DFT results

r2SCAN meta-GGA predicts that BaYZn2Ge2 (P-3m1) has a N(E) within ~0.2 eV of EF of 0.555 states/eV per atom, an isotropically averaged Drude plasma energy of 3.122 eV, a Drude ħω_p (ab-plane component) of 3.606 eV, an unscreened plasma frequency along c of 1.800 eV, a directionally averaged resistivity–mean free path product of 20.73 10⁻¹⁶ Ω m² and a (ρλ)_ab of 16.43 10⁻¹⁶ Ω m². DFT (PBEsol) predicts that TiSn5In2O2 (I4/mmm) has a transverse sound velocity vt of the polycrystalline aggregate of 1.125 km s⁻¹ and a Debye temperature from elastic constants of 135.1 K.